Computed values

ωB97M-V/SMD//B3LYP-D4 gives the first transition state in the aqueous cleavage of the Al-N bond of Al(OH)2(H2O)-NHAl(OH)2(H2O) (a cluster model of AlN) by oxalic acid (3 further explicit waters, etchant at 1 mol/L, a path on which the metal first binds the new group; at this point: Al-O forms) a Al-N Wiberg bond order (bond to the leaving group) of 0.47, an intrinsic atomic orbital charge on the central Al of 1.47 e, an intrinsic atomic orbital charge on the leaving N of -1.04 e and a Al-O Wiberg bond order (forming bond) of 0.21. ωB97M-V/SMD//B3LYP-D4 predicts that the first transition state in the aqueous cleavage of the Al-N bond of Al(OH)F(H2O)-NHAl(OH)2(H2O) (a cluster model of AlN) by HCl (3 further explicit waters, etchant at 1 mol/L, its parts already together, a path on which the metal first binds the new group; at this point: Al-Cl forms) has a Al-N Wiberg bond order (bond to the leaving group) of 0.46, an intrinsic atomic orbital charge on the central Al of 1.50 e, an intrinsic atomic orbital charge on the leaving N of -1.06 e and a Al-Cl Wiberg bond order (forming bond) of 0.20.